- IGZO (P2/m, no. 10), vacancy–lithium defect pair (V<sub>O</sub>–Li<sub>Zn</sub>), with an ordered cation distribution, O site with local environment 3 In + 1 Zn, mean neighbour distance 2.12 Å, net spin moment 0 μB when the charge is +1 and 1 μB when it is 0, in a metastable geometry when it is +1: hybrid DFT (HSE06) (remark: one charge is never the lowest (negative U); such energies were too low in their lab check) vertical excitation energy from the defect level to the CBM, initial charge state 0 1.15 eV, vertical transition energy for radiative hole capture, initial charge state 0 1.87 eV
- m-Hf<sub>0.5</sub>Zr<sub>0.5</sub>O<sub>2</sub> (011) slab in vacuum (P21/c, 8 cation layers), Hf and Zr occupying alternate planes, -1.5% equibiaxial strain, adsorbate-free: HSE06 on r²SCAN+rVV10 geometries (remark: this method missed its lab check; the k-mesh can miss a band edge) E<sub>vac</sub> − E<sub>VBM</sub>(bulk) on the side with the higher vacuum level 8.06 eV, IE from the bulk valence band edge (lower-E<sub>vac</sub> face) 7.92 eV
- clean Mo(110) surface, reaction MoO2Cl2 → MoO2Cl2* (between the inhibitors) at a full inhibitor layer of ethanethiol (bound by EtSH → C2H5S* + ½ H2; 5.9 per nm²), less one molecule per cell,, 1.54 nm² periodic slab, gas held at 10 Pa: transition-state theory on rev-vdW-DF2//r²SCAN+rVV10 (remark: not checked against measurements; from a constrained structure, not a true saddle; the adsorbed precursor is ionized, so this holds only at about one per cell; the top may be a constrained point on the way into the layer; with estimated vibrations) log10 of the forward rate constant from the adsorbed state (s⁻¹) at 400 °C 11.2
- one Cl atom replacing one O atom in amorphous In-Ga-Zn oxide (In:Ga:Zn atomic ratio 1:1:4), site average: HISS (remark: a learned potential made the glass; not checked against measurements; some of its traps are shallow in r2SCAN, and may ionise in a larger cell) charge-state transition level (+/-) under the CBM -0.41 eV
- bare Cu(111), tetrakis(ethylmethylamido)hafnium adsorbed on a full inhibitor layer of ethanol (bound by EtOH → C2H5O* + ½ H2; 4.7 per nm²), less one molecule per cell,, 1.48 nm² cell: optB88-vdW//r²SCAN+rVV10 (remark: not checked against measurements) E<sub>ads</sub> of the molecule (negative = bound) -1.23 eV
- tantalum mononitride (P-6m2, no. 187), H<sub>i</sub> diffusion, quantum tunneling not included, unspecified crystallographic direction: r²SCAN + harmonic transition-state theory (remark: not checked against measurements) deuterium-to-hydrogen diffusivity ratio at 100 °C 0.35, deuterium-to-hydrogen diffusivity ratio at 400 °C 0.53, deuterium-to-hydrogen diffusivity ratio at 800 °C 0.62
- α-cristobalite SiO2(101) with 4.9 single silanols per nm², C atom (bonded to H and 2 C; one of 3 alike) of intact adsorbed MgCp2, coverage 0.61 per nm²: r²SCAN+rVV10 (remark: partly dissociated, with a bond stretched by over 18%) internuclear distance of the carbon-hydrogen bond 1.08 Å, C-C bond distance 1.41 Å, perpendicular height above the outermost heavy atom of the adsorbate-free substrate 2.4 Å
- wurtzite aluminum nitride, interstitial iron atom, charge state +1, 3 unpaired electrons, free-carrier scattering neglected, directionally averaged: r²SCAN + T-matrix and Boltzmann transport (remark: this method missed its lab check on dopants that give free carriers; the defect's scattering is probably a little low; leaves out scattering by the defect's spin or reorientation) κ<sub>ph</sub> (T = 300 K, n<sub>def</sub> = 1 × 10¹⁷ cm⁻³) 344 W/(m K), phonon thermal conductivity at 300 K and a defect density of 1 × 10¹⁸ cm⁻³ 336 W/(m K), 300 K lattice thermal conductivity at a defect density of 1E19 cm-3 282 W/(m K), 300 K lattice thermal conductivity at a defect density of 1E20 cm-3 147 W/(m K), lattice thermal conductivity at 300 K for a defect concentration of 1 × 10²¹ cm⁻³ 49.9 W/(m K)
- non-crystalline In–Ga–Zn oxide with [In]:[Ga]:[Zn] = 1:1:2, 36 Zn atoms, pristine, quenched model 4: DFT (r2SCAN) (remark: not checked against measurements; a learned potential made the glass) initial-state Zn 1s core-level shift (CLS) from the mean binding energy of all Zn sites, averaged over the 25 with 4 O nearest neighbours 0.00 eV, initial-state Zn 1s core-level shift (CLS) from the mean binding energy of all Zn sites, averaged over the 9 with 5 O nearest neighbours -0.19 eV
- amorphous In2O3, In atom (bonded to 5 O; 2.71 Å from the defect) at an O vacancy (charge +2; the missing O was bonded to 4 In; nearest metals In at 2.2 Å, In at 2.4 Å, In at 2.4 Å, In at 2.7 Å and In at 4.0 Å): DFT (r2SCAN) (remark: such values missed their lab check, which had only other elements; a learned potential made the glass) ¹¹⁵In C_Q -202 MHz, quadrupolar asymmetry parameter η<sub>Q</sub> 0.42
- fragmentation of gaseous CFCl<sub>2</sub>⁺ to CFCl⁺ and a neutral Cl atom: ωB97M-V//ωB97X-D3(BJ) (remark: not checked against measurements) dissociation energy at 0 K 4.51 eV
- reaction Ru(tmm)(CO)* → Ru(tmm)* + CO* on Ru(10-15), tmm: trimethylenemethane: RPBE//rev-vdW-DF2 (remark: the top lies below the separated reactants or products) forward barrier E<sub>a</sub>,fwd, referenced to the adsorbed reactant 0.23 eV
- amorphous-phase GeO<sub>2</sub>, reaction Ge-O + H2 → Ge-H + H-O of one molecule with one Ge-O bond, for cleavage of one 1.77 Å bond selected for a low transition-state energy, where the attacked Ge has 4 O neighbors and the departing O has 2 Ge neighbors, with an Ge–O–Ge angle of 116°: r²SCAN on r²SCAN+rVV10 geometries (remark: the same calculation in r2SCAN+rVV10 missed its lab check on reaction energies; a learned potential made the glass; reducing the cations instead may be far more favourable) ΔE<sub>r</sub> with respect to the isolated gas molecule and the empty glass host (exothermic if < 0) -0.07 eV
- reactant complex of the gas-phase reaction HfCpCl3 + Si(OH)(CH3)(OSiH3)2 → Hf(OSi(CH3)(OSiH3)2)Cl3 + CpH, singlet; second reactant: a molecular model of a silanol beside a methyl; surface modeled: a low-k organosilicate: r²SCAN-D4//ωB97X-D3(BJ) (remark: not checked against measurements) relative enthalpy at 298 K (vs. separated reactants) -54.4 kJ mol⁻¹
- diamond cubic silicon, hydrogen–tin defect pair (H<sub>i</sub>–Sn<sub>Si</sub>), spin magnetic moments of 0 and 1 μB in charge states +1 and 0, respectively, metastable in charge state 0: DFT (r2SCAN) (remark: one charge is never the lowest (negative U)) configuration-coordinate difference ΔQ between the q = +1 and q = 0 equilibrium geometries 1.47 amu^½ Å, peak atomic displacement for the +1/0 charge-state pair 0.41 Å
- gaseous BMe3(OH2), name: aquatrimethylboron: ωB97M-V without VV10//ωB97X-D3(BJ) permanent dipole moment 2.97 D
- a vacancy of Ta in amorphous Ta39Al14N47, mean over sites: RPBE on r²SCAN geometries (remark: not checked against measurements; a learned potential made the glass; sites were chosen for an easy hop of the host's atom) vacancy hopping barrier through exchange with a neighbouring Ta atom 1.44 eV
- the reaction SiBr3Cl* → SiBr2Cl* + Br* on Si-terminated C49-TiSi2(021) (axes a < c < b): r²SCAN+rVV10//rev-vdW-DF2 (remark: the same calculation in rev-vdW-DF2 missed its lab check; DFT didn't follow the whole path) forward barrier E<sub>a</sub>,fwd, referenced to the adsorbed reactant 0.53 eV, TS energy vs. gas-phase reactant 0.09 eV
- rock-salt Al<sub>0.75</sub>Sc<sub>0.25</sub>N with 6.25% of the cations replaced by Be and 2.08% of the N atoms removed for charge neutrality, fully relaxed, single Al<sub>33</sub>Sc<sub>12</sub>Be<sub>3</sub>N<sub>47</sub> SQS: r²SCAN+rVV10 N effective coordination number 5.5, average bond length of N 2.048 Å
- Cl–Rb pair (neutral atoms, isolated), spin-polarized (unrestricted), lowest state found: scalar-relativistic r²SCAN net unpaired electron count at an internuclear distance of 0.2 Å 0.00, net unpaired electron count at an internuclear distance of 0.25 Å 0.00, net unpaired electron count at an internuclear distance of 0.3 Å 0.00, net unpaired electron count at an internuclear distance of 0.35 Å 0.00, net unpaired electron count at an internuclear distance of 0.4 Å 0.00, net unpaired electron count at an internuclear distance of 0.45 Å 0.00
- wurtzite gallium(III) nitride, hydrogen–germanium defect pair (H<sub>i</sub>–Ge<sub>Ga</sub>), spin magnetic moments of 1 and 0 μB in charge states +1 and 0, respectively, metastable in charge state 0: DD-r²SCAN (remark: one charge is never the lowest (negative U); the pair isn't bound at some charges; such values missed their lab check) E<sub>em</sub>^vert (e⁻ capture, initial q = +1) 0.09 eV, vertical excitation energy from the defect level to the CBM, initial charge state 0 1.80 eV, vertical transition energy for radiative hole capture, initial charge state 0 1.89 eV, vertical valence-band-to-defect transition energy, initial charge +1 3.61 eV
- electron-impact ion-pair formation from gas-phase Zn(NH<sub>2</sub>) giving Zn⁺ + NH<sub>2</sub>⁻: ωB97M-V//ωB97X-D3(BJ) (remark: not checked against measurements) thermochemical threshold E<sub>th</sub>(0 K) 9.77 eV
- rock-salt MgO supercell with 4 of its 16 Mg atoms replaced by Be, one SQS realization, (001) film biaxially strained by -1%, symmetry P1: DFT (PBEsol) (remark: not checked against measurements) softest optical mode frequency at Γ (32 atoms per cell, LO-TO splitting not included) 170 cm-1, highest long-wavelength optical phonon frequency (32-atom cell, no longitudinal-transverse splitting) 959 cm-1
- fcc Cu(001) / 4 atomic planes of rock-salt TiN(001) / fcc Cu(001) junction, bottom/middle/top, surface cell ratio 13:10:13, ε<sub>max</sub> = 2.4%, in-plane rotation of close-packed rows between adjacent crystals 15° (lower interface), 15° (upper interface): LAK + Landauer transport (remark: the same calculation in r2SCAN missed its lab check on sharp joins of pure metals; an idealized interface) area-normalized resistance 2.21 fΩ m², electron reflection coefficient R (mean) 70.9 %, Landauer conductance per unit cross-sectional area 0.3208 ×10¹⁵ S/m²